Calculated properties

| formula | symmetry | case | theory | remark | result |
|---|---|---|---|---|---|
| amorphous In-Ga oxide (In:Ga = 3:1) | - | O atom (bonded to 4 In; 3.20 Å from the defect) at interstitial H (charge -1; as H on metal; nearest metals In at 1.8 Å, In at 1.9 Å, Ga at 2.8 Å, Ga at 3.2 Å and In at 3.5 Å) | LAK on r2SCAN geometries | such values missed their lab check; a learned potential made the glass; usually not the lowest form at this charge | ¹⁷O C_Q 3.01 MHz |
| product complex of the gas-phase reaction WF6 + Si(OH)(NH2)3 → W(OSi(NH2)3)F5 + HF | - | singlet; second reactant: a molecular model of a silanol on nitride; surface modeled: silicon nitride | ωB97M-V//ωB97X-D3(BJ) | not checked against measurements | enthalpy relative to the separated reactants at 298 K -67.7 kJ/mol |
| bare AlN(10-10) following hydrogen adsorption, 13.0 × 10¹⁴ cm⁻² H added | - | A = 0.93 nm² per surface cell | r2SCAN+rVV10 | from a provisional projection | mean ICOHP of the intact Al–N back bonds before modification, for surface Al bonded to 1 H of the added atoms -6.41 eV; mean ICOHP per intact Al–N back bond in the modified surface, surface Al carrying 1 added H -5.18 eV |
| gaseous GeFI | - | name: fluoroiodogermylene | ωB97X-D3(BJ) | - | zero-point energy 0.069 eV |
| substoichiometric polar Pca2_1 HfO2 with uncompensated oxygen vacancies occupying 6.25% of the O sublattice | - | supercell of Hf32O60, σij = 0 for all components | LDA | not checked against measurements | unit-cell parameter a 5.187 angstrom; unit-cell dimension along the b axis 4.969 angstrom; c-axis lattice constant 4.950 angstrom |
| bare Ru(0001) versus amorphous SiO2 with 4.1 OH per nm² | - | initial uptake of tricarbonyl(trimethylenemethane)ruthenium after the inhibitor butanal (100 Pa; a layer with a one-molecule gap in each cell wherever it stays), precursor at 10 Pa | transition-state theory on optB88-vdW//r2SCAN+rVV10 (no better than guessing on published processes) | r2SCAN+rVV10 missed its lab check on sticking probabilities; first steps on ideal surfaces, not a film's selectivity; one patch of a glass that a learned potential made; the limits are for a further step that takes 1 s or no time; the reference surface relaxed to a lower form; the slab has a lower form; this approach missed its lab check on selectivity; uptake on Ru(0001) is rough | lower estimate of log10 of the relative uptake rate, Ru(0001) vs. SiO2, at T = 250 °C 0.6; lower estimate of log10 of the relative uptake rate, Ru(0001) vs. SiO2, at T = 350 °C 0.8; orders of magnitude by which uptake on Ru(0001) is faster than on SiO2 at 250 °C, upper limit 2.9; orders of magnitude by which uptake on Ru(0001) is faster than on SiO2 at 350 °C, upper limit 4.7 |
| Ti adsorbed on free-standing single-layer 2H-WSe2 | - | - | HSE06 | a charge is only barely stable | equilibrium charge state at midgap 1 e; most positive thermodynamically stable charge 2 e; lowest thermodynamically stable charge state 0.00 e |
| β-Si3N4(0001), surface coverage 6.0 NH2 nm⁻² and 6.0 NH nm⁻² | - | reaction N-SiH2Cl* + NH3 → N-SiH2(NH2)* + HCl (co-reactant's ligand exchange; following N-H* + SiH2Cl2 → N-SiH2Cl* + HCl; the grafted Si is bonded to one NH of the surface), lateral cell area of 1.50 nm² | transition-state theory on r2SCAN+rVV10 | this method missed its lab check on barriers; the products lie above the transition state | log rate (base 10, s⁻¹ per free site) with the gas at 1 Torr as the initial state, at 100 °C -1.5; log rate (base 10, s⁻¹ per free site) with the gas at 1 Torr as the initial state, at 200 °C -0.7; log rate (base 10, s⁻¹ per free site) with the gas at 1 Torr as the initial state, at 300 °C -0.2; log rate (base 10, s⁻¹ per free site) with the gas at 1 Torr as the initial state, at 400 °C 0.2; log10 k (s⁻¹) for barrier crossing from the adsorbed state, 100 °C 4.8; log10 k (s⁻¹) for barrier crossing from the adsorbed state, 200 °C 6.3 |
| fluorine on the oxygen sublattice at the 180-degree (11-20) domain wall in R3c-phase LiNbO3 | - | Y wall, q = +1, defect at rhombohedral fractional coordinates (0.625, 0.875, 0.25) of the non-polar parent, wall area per defect 82 Å² | LDA on r2SCAN+rVV10 geometries | not checked against measurements; uncorrected for its images' field, which can attract the wall | energy barrier for the DW to step through the point defect, easy direction of motion 0.098 eV; energy barrier for the DW to step through the point defect, hard direction of motion 0.233 eV; overall energy barrier for the domain wall to pass the defect, easier direction 0.320 eV; overall DW propagation barrier across the defect site (harder direction) 0.330 eV |
| cyclo-CCCH2CCHCHCHCH_ads at the Al/Ir-terminated IrAl(110) surface | - | - | optB88-vdW//rev-vdW-DF2 | the same calculation in rev-vdW-DF2 missed its lab check | formation energy w.r.t. CH4(g) + H2(g) 9.71 eV |
| MoO2(C2H5)I* fragmentation step giving MoO2I* + C2H5* on an Mo(110) slab | - | - | RPBE//rev-vdW-DF2 | - | barrier height from the adsorbed reactant to the transition state 0.48 eV |
| N-for-O substitution in amorphous In-Ga oxide with 1 In to every 5 Ga | - | site: O, original coordination: 3 Ga (1.80, 1.85, 1.95 Å), Fermi level: CBM, reference states: ½N2 and ½O2 | DD-PBE0 | a learned potential made the glass; not checked against measurements, and a related check on crystals missed; one site in one model | E_f (q = +1) 7.34 eV; E_f (q = -1) 3.51 eV |
| hafnium dioxide (HfO2) | - | recoil event initiated on the oxygen sublattice, baddeleyite structure, monoclinic angle β = 99°, a < b < c, 0 K, cell size 192 atoms, knock-on atom 4-coordinated by hafnium, initial kinetic energy 20.6 eV, directed about 3° from [-100] and 43° from one of its outward bond vectors, recoil axis offset 1.2 Å from the oxygen atom 2.2 Å ahead, single simulation | r2SCAN molecular dynamics | may be off, as a trajectory didn't conserve energy well | distance between the recoiling atom and its original site 313.05 fs into the recoil 3.63 angstrom; distance between the recoiling atom and its original site 470.55 fs into the recoil 3.62 angstrom |
| polar orthorhombic (Pca21) ZrO2 with Si on 3.12% of the cation sites and uncompensated vacancies on 1.56% of the O sites | - | stress-free, one quasi-random Zr31SiO63 cell, uniform polarization reversal with oxygen crossing the cation planes, through Pbcm | r²SCAN | the same calculation in r2SCAN+rVV10 missed its lab check; real films switch at far lower fields | forward intrinsic coercive field (maximum-slope estimate from the switching path) 16.7 MV/cm; intrinsic coercive field for backward switching, from the steepest slope of the energy path 16.5 MV/cm |
| amorphous InGaZnO4 | - | Zn atom (bonded to 4 O; 2.52 Å from the defect) at an O vacancy holding one H (charge -1; as H on metal; the missing O was bonded to 3 In; nearest metals In at 1.9 Å, In at 2.0 Å, In at 2.2 Å, Zn at 3.0 Å and In at 3.1 Å) | HSE06 on r2SCAN geometries | such values missed their lab check; a learned potential made the glass; it may ionize in a larger cell; metals trap two of the electrons, and in HSE06 such forms are almost never as stable as charge +1 | C_Q (e²qQ/h) of ⁶⁷Zn -25.9 MHz |
| the gas-phase dissociative ionization e⁻ + TiFCl3 → TiCl3⁺ + F + 2 e⁻ | - | - | ωB97M-V//ωB97X-D3(BJ) | not checked against measurements | 0 K thermochemical threshold energy 14.44 eV |
| LuPtIn | P-62m | r2SCAN-optimized geometry | PBEsol + Boltzmann transport with a constant mean free path | the same calculation in r2SCAN missed its lab check; so anisotropic that a polycrystal's value can lie far from the mean | ordinary RH (B ∥ a, B → 0, 295 K) 1.92 ×10⁻¹⁰ m³/C; low-field ordinary RH (295 K, H ∥ c) 10.6 ×10⁻¹⁰ m³/C; low-field ordinary Hall constant at 295 K, averaged over field directions (positive if hole-like) 4.80 ×10⁻¹⁰ m³/C |
| reactant complex of the gas-phase ligand exchange Pt(MeCp)(CH3)3 + Al(CH3)3 → Pt(CH3)4 + Al(MeCp)(CH3)2 | - | singlet spin state | ωB97X-D3(BJ) | - | Pt–C distance (bond broken in the reaction) 2.29 angstrom; Pt–C Mayer BO (bond cleaved in the reaction) 1.52; Al–C distance (bond broken in the reaction) 1.97 angstrom; Al–C Mayer BO (bond cleaved in the reaction) 1.08; d(Pt–C) for the bond formed by the reaction 4.04 angstrom; Mayer bond order of the new Pt–C bond made by the reaction 0.00 |
| HfRhSi | Pnma | r2SCAN structure, axes b < a < c | r2SCAN with spin–orbit coupling | - | product of bulk resistivity and electron mean free path for current along a, with constant mean free path 22.1 ×10⁻¹⁶ Ω m²; ρλ along the b axis at constant λ 16.3 ×10⁻¹⁶ Ω m²; c-axis ρ₀λ figure of merit in the constant-mean-free-path approximation 15.0 ×10⁻¹⁶ Ω m²; ratio λ/⟨σ⟩ of mean free path to direction-averaged conductivity (constant λ) 17.3 ×10⁻¹⁶ Ω m² |
| amorphous In-Ga-Zn-O (In:Ga:Zn = 10:1:1) | - | O atom (bonded to 3 In and 1 Zn; 3.84 Å from the defect) at an O vacancy (charge +2; the missing O was bonded to 4 In; nearest metals In at 2.1 Å, In at 2.4 Å, In at 2.6 Å, In at 2.6 Å and Zn at 3.4 Å) | r²SCAN | not checked against measurements; a learned potential made the glass; without the cell's charged background, about 0.2 eV higher per unit of positive charge; with the core hole its sign may differ | O 1s binding energy shift without final-state effects, relative to the O average in the defect-free film 0.50 eV; O 1s binding energy shift in the initial-state approximation, relative to the same atom without the defect 0.14 eV |
| gas-phase electron-impact dissociative ionization e + Ni(O)H → NiO⁺ + H + 2e | - | - | CCSD(T)//ωB97X-D3(BJ) | not checked against measurements; a ground state's spin is unsure | 0 K thermochemical threshold energy 10.99 eV |
| an isolated pair of neutral I and Cs atoms | - | lowest electronic state found, head-on collision, by centre-of-mass energy | scalar-relativistic Hartree-Fock | not checked against measurements | classical turning point at 1 eV 2.490 angstrom; classical turning point at 3 eV 2.361 angstrom; classical turning point at 10 eV 2.101 angstrom; classical turning point at 30 eV 1.759 angstrom; classical turning point at 100 eV 1.368 angstrom; classical turning point at 300 eV 1.047 angstrom |
| amorphous In-Ga-Zn-O (In:Ga:Zn = 1:3:6) | - | O atom (bonded to 1 In, 1 Ga and 1 Zn; 2.88 Å from the defect) at an O vacancy (charge +2; the missing O was bonded to 1 Ga and 3 Zn; nearest metals Zn at 2.2 Å, Ga at 2.5 Å, Zn at 2.6 Å, Zn at 2.7 Å and Zn at 3.4 Å) | LAK on r2SCAN geometries | such values missed their lab check; a learned potential made the glass | ¹⁷O C_Q 5.41 MHz |
| ruthenium metal (Ru) | P6_3/mmc | substitutional Al | LAK + defect scattering theory | - | direction-averaged residual resistivity per atomic percent in the dilute limit 7.15 μΩ cm per at.% |
| amorphous In-Ga-Zn-O (In:Ga:Zn = 5:1:6) | - | Zn atom (bonded to 5 O; 3.88 Å from the defect) at interstitial H (charge -1; as H on metal; nearest metals Ga at 1.6 Å, Ga at 2.4 Å, Zn at 2.4 Å, Zn at 2.9 Å and In at 3.2 Å) | r²SCAN | not checked against measurements; a learned potential made the glass; usually not the lowest form at this charge; without the cell's charged background, about 0.2 eV higher per unit of positive charge; with the core hole its sign may differ | Zn 1s binding energy shift without final-state effects, relative to the Zn average in the defect-free film -0.06 eV; Zn 1s binding energy shift in the initial-state approximation, relative to the same atom without the defect 0.13 eV |
| reaction MoO2ClBr⁺(g) → MoO2Br⁺(g) + Cl(g) | - | - | ωB97M-V//ωB97X-D3(BJ) | not checked against measurements | energy change on dissociation at 0 K 2.30 eV |
| germanium (100) surface in the 2×1 reconstruction with one hydrogen atom at each end of every dimer | - | etch step (*Ge)2(*GeH)GeH + H2(g) → (*Ge)2GeH2 + *GeH2 (H2 breaking the Ge-Ge dimer bond), 1.28 nm² slab model | r2SCAN+rVV10 | not checked against measurements | reactant adsorption energy (negative if bound) -0.01 eV; energy of reaction (infinitely separated reactants to product) 0.02 eV |
| the gas-phase dissociative electron attachment e⁻ + SnMeI → SnMe + I⁻ | - | - | PBE0-D3(BJ)//ωB97X-D3(BJ) | not checked against measurements | 0 K thermochemical threshold energy -0.12 eV |
| the reaction MoCl4* + SiI3* → MoCl3* + SiClI3* on Si-terminated tetragonal MoSi2(112) | - | - | rev-vdW-DF2 | the surface itself rearranges; further bonds break past the saddle | length of the breaking Mo-Cl bond in the transition state 2.40 angstrom; Cl-Si bond length in the transition state (forming bond) 2.96 angstrom; transition-state imaginary-mode wavenumber with immobile slab atoms, sign dropped 53 cm⁻¹; q_Bader(ads) at the TS -1.37 e; ΔZPE‡ (forward) -0.02 eV |
| heavily doped InGaZnO4 (R3m) in which 3.1×10²¹ niobium atoms per cm³ replace 25% of the zinc atoms | - | periodically doped crystal, Ga and Zn segregated by layer, neutral dopants, cell held at the pristine r2SCAN size and shape, no spin-orbit interaction | r²SCAN | not checked against measurements | CBM energy of the doped crystal relative to the pristine CBM, after alignment at the host cores -0.020 eV; band-unfolding weight of the CBM state 96 %; percentage contribution of niobium to the conduction band minimum (CBM) 1.3 %; energy of the minority-spin conduction band edge relative to the majority-spin edge 0.063 eV |
| N on S's site beside N on S's site across the layer in free-standing monolayer 2H-WS2 | - | - | HSE06 | such values missed their lab check | acceptor ionization energy (-/0) 1.47 eV; Ec − ε(-/0) 0.90 eV; vacuum-aligned ε(0/-1) -4.65 eV; ε(2-/-) − Ev 2.14 eV; Ec − ε(2-/-) 0.22 eV; vacuum-aligned ε(-1/-2) -3.97 eV |
| an extra Al atom in amorphous Ti47N33O20 | - | relaxed from the largest voids, mean over sites | r²SCAN | this method missed its lab check; a learned potential made the glass; single hops understate the barrier to diffusion | smallest single-jump activation barrier 1.20 eV; transition-state solution energy for the easiest hop, relative to bulk aluminum 1.24 eV |